First-principles data

fluorinated m-HfO2(-111), F areal density 18.3 × 10¹⁴ cm⁻², reaction Hf* + 4 F* + 3 SiBr4(g) → Hf vacancy + HfFBr3(g) + 3 SiFBr3(g) at a top Hf atom (originally bonded to already come out onto the surface, 6.3 Å from its site, and has 6 F), in a rebuilt form of the surface, 1.31 nm² cell; RPBE//r2SCAN+rVV10 (remark: r2SCAN+rVV10 missed its lab check on which materials etch; the surface has many rebuilt forms, and lower ones may exist; the surface is metastable, as it has a lower form); overall reaction energy per removed atom: 0.36 eV
a-HfF4, reaction Hf* + 4 F* + SiI4(g) → Hf vacancy + HfF3I(g) + SiFI3(g) at a top Hf atom (originally bonded to 6 F), 1.39 nm² cell; ωB97M-V//r2SCAN+rVV10 (remark: r2SCAN+rVV10 missed its lab check on which materials etch; one site of one small amorphous model); overall reaction energy per removed atom: 2.80 eV
bulk YF3 in Pnma, etch reaction YF3(s) + Hhfac(g) → YF2(hfac)(g) + HF(g); rev-vdW-DF2//r2SCAN+rVV10 (remark: only r2SCAN+rVV10 has a lab check's verdict); overall reaction energy per removed atom: 3.39 eV
GaF3(01-12) (5-fold-coordinated site), reaction Ga* + 3 F* + 2 NH3(g) → Ga vacancy + GaF3(NH3)2(g) at a top Ga atom (originally bonded to 5 F), 2.01 nm² cell; ωB97M-V//r2SCAN+rVV10 (remark: not checked against measurements); overall reaction energy per removed atom: 1.94 eV
InF3 surface with (01-12) orientation, reaction In* + 3 F* + 2 HCOOH(g) → In vacancy + InF(HCOO)2(g) + 2 HF(g) at a top In atom (originally bonded to 6 F), 1.17 nm² cell; ωB97M-V//r2SCAN+rVV10 (remark: r2SCAN+rVV10 missed its lab check on which materials etch); overall reaction energy per removed atom: 3.82 eV
fluorinated bixbyite In2O3(111), with 3.4 F per nm², reaction In* + 3 F* + PMe3(g) → In vacancy + InF3(PMe3)(g) at a top In atom (originally bonded to 3 O and 3 F), 1.78 nm² cell; ωB97M-V//r2SCAN+rVV10 (remark: not checked against measurements); overall reaction energy per removed atom: 5.04 eV
SrF2 (bulk) in Fm-3m, etch reaction SrF2(s) + pyridine(g) → SrF2(py)(g) (py = pyridine); RPBE//r2SCAN+rVV10 (remark: only r2SCAN+rVV10 has a lab check's verdict); overall reaction energy per removed atom: 2.56 eV
wurtzite-type ZnO(10-10), clean surface, reaction Zn* + 2 Hhfac(g) → Zn vacancy holding 2 H + Zn(hfac)2(g) at a top Zn atom (originally bonded to 3 O), 1.34 nm² cell; RPBE//r2SCAN+rVV10 (remark: r2SCAN+rVV10 missed its lab check on which materials etch; a structure isn't fully relaxed); overall reaction energy per removed atom: -1.11 eV